We ran DFT (LDA) on Mn at the Σ3 (112)[1-10] symmetric tilt grain boundary (coherent twin) in bcc Mo (substituting for Mo, 8.22 solute atoms per nm²) (remark: the solute changed the boundary's structure) and found that its μ(Mn solute) is 2.06 Bohr magnetons.

When Mn at the Σ5 (210)[001] symmetric tilt grain boundary in fcc Cu (solute in place of Cu, solute density per area 1.17 nm⁻²) is calculated with DFT-PBEsol, the μ(Mn solute) is 3.79 Bohr magnetons.